* O interstitial in amorphous InGaZnO4, site where it relaxes to a peroxide ion in the 0 charge state, one O coordinated to In at 2.16 and 2.40 Å, the other to Ga at 1.86 Å and In at 2.24 Å, Fermi level at the CBM, relative to ½O2: HISS (remark: a learned potential made the glass; not checked against measurements, and a related check on crystals missed; a single hole may be bound too weakly; one site in one model) energy of formation for charge state -1 -0.27 eV
* a single Zr adatom on graphene: PBEsol (remark: the same calculation in r2SCAN+rVV10 missed its lab check on barriers) surface migration energy by the hopping mechanism, easiest direction 0.662 eV
* a free-standing (011) film of 8 cation layers cut from polar orthorhombic (Pca21) HfO2, polar axis c, with 2 × (OH⁻ added on the positive face and H⁺ added on the negative face) per 37 Å² cell: PBEsol on r²SCAN+rVV10 geometries (remark: not checked against measurements; it may have no barrier to the lower form; sensitive to the arrangement of H; only metastable) vacuum-level shift on going from the negatively to the positively polarised face 0.66 eV
* CH3CH(CH3)NC(CH3)NC(CH3)2O adsorbed on Cu(111): rev-vdW-DF2 total net Bader charge summed over the adsorbate atoms -1.00 e, adsorption-induced work function change at a coverage of one adsorbate per 1.41 nm² -1.01 eV, top harmonic vibrational frequency of the adsorbed species 3113 cm⁻¹
* the reaction CCCCC* → CCC* + C2* on Si-terminated NbSi2(10-12): optB88-vdW//rev-vdW-DF2 (remark: the same calculation in rev-vdW-DF2 missed its lab check; the surface itself rearranges) energy barrier for the surface reaction from the adsorbed initial state 0.96 eV
* TS of the protolysis ZrCl4(g) + H2O2(g) → Zr(OOH)Cl3(g) + HCl(g), reaction path with 2S+1 = 1: ωB97X-D3(BJ) r(Zr–Cl) for the bond being broken 2.72 Å, Mayer bond order of the breaking Zr–Cl bond 0.47, r(H–O) for the bond being broken 1.41 Å, Mayer bond order of the breaking H–O bond 0.25, r(Zr–O) for the bond being formed 2.15 Å, forming-bond Zr-O Mayer BO 0.88
* α-quartz SiO2 (P3221), Au on Si's site, net spin 0 μB at charge -1 and 1 μB at charge -2: r2SCAN (remark: a lower electronic state was found; such energies were too low in their lab check) vertical photoionization energy for electron emission from charge state -2 3.36 eV, vertical luminescence energy for valence-band hole capture, initial defect charge -2 3.24 eV
* SiFCH3(ads) → SiCH3(ads) + F(ads) on Ni-terminated δ-Ni2Si(100) (axes b < a < c): r²SCAN+rVV10//rev-vdW-DF2 (remark: the same calculation in rev-vdW-DF2 missed its lab check) energy barrier for the surface reaction from the adsorbed initial state 0.94 eV
* tetragonal rutile tin(IV) oxide, In–F defect pair (In_{Sn}–F_{O}), charge 0, atom: In with 5 O at 2.09 to 2.14 Å and 1 F at 2.29 Å, part of the defect: r2SCAN ground-state Bader charge of In 2.02 e
* gaseous SiF(OH)3, name: fluorotrihydroxysilane: ωB97M-V without VV10//ωB97X-D3(BJ) magnitude of the dipole moment 2.07 D
* HBr-treated ZnO(10-10) (wurtzite, bare before treatment, 3.0 molecules adsorbed per nm²), reaction HBr(g) → HBr(surface, split or whole), 1.34 nm² slab cell: rev-vdW-DF2//r²SCAN+rVV10 (remark: not checked against measurements) average ΔE of reaction over the coverage range from zero to the present coverage -2.30 eV, mean reaction energy between 1.5 nm⁻² and this coverage -2.29 eV
* antimony substituting for silicon at the Σ3 (112)[1-10] symmetric tilt grain boundary in fluorite CoSi2, on a Si site at a distance of 1.0 Å from the grain boundary plane, 1 solute atom per 1.04 nm² of boundary: r2SCAN (remark: not checked against measurements) energy of the segregated solute minus that of the solute on a substitutional site in bulk CoSi2 -0.35 eV